First-principles data

Crystal & Symmetry & Theory & Shear elastic modulus [GPa] & Elastic modulus [GPa] \\
\hline
monoclinic FeTaO₄ & P2/c & r²SCAN+U+rVV10 & 50.2 & 138 \\
rhombohedral BiTe₃ & R-3m & r²SCAN+rVV10 & 18 & 44 \\
rhombohedral Y₃Ni₂Al₃O₁₂ & R-3 & r2SCAN meta-GGA & 79 & 206 \\
tetragonal TiCrMnC & P4/nmm & r2SCAN meta-GGA & 119 & 271 \\